monolayer MoSe2 on AuAl2(111) was studied in r2SCAN+rVV10 with HSE06 band edges (remark: this method failed a lab check: a barrier's change between two contacts, against spectra), where its electron barrier equals 0.653 eV and its hole barrier equals 1.152 eV.